Computed values

Calculations on the reaction ZrH* + F* + SiH4(g) → ZrH2* + SiH3F(g) at a top Zr atom (originally bonded to 6 F; already out on the surface, 6.4 Å from its lattice site) on F-terminated m-ZrO2(-111) (18.0 F nm⁻²) (reconstructed surface, 1.33 nm² cell) with r2SCAN+rVV10 (remark: not checked against measurements; includes a rearrangement of the surface; the surface has many rebuilt forms, and lower ones may exist; the surface is metastable, as it has a lower form) yield a reaction energy of the ligand's uptake of 0.77 eV.